Computed values

AsSSbTe2(01-18) surface in R3m, no. 160 by r²SCAN+rVV10 => surface energy 0.31 J/m2
tetragonal chalcocite (copper(I) sulfide), temperature: 600, carriers: holes, doping: 19 by r2SCAN meta-GGA => mobility of holes at 600 K by AMSET along the second-best axis 9 cm²/(V s), share of polar phonons in the pure crystal's scattering of holes at 600 K 87 %, rate at which polar phonons scatter holes in the pure crystal at 600 K 74.0 per ps, mobility with 10¹⁹ holes per cm³ at 600 K by AMSET 6 cm²/(V s), conductivity with 10¹⁹ holes per cm³ at 600 K by AMSET 10 S/cm, peak power factor with holes at 600 K by AMSET along the best axis 40.8 μW/(cm K²)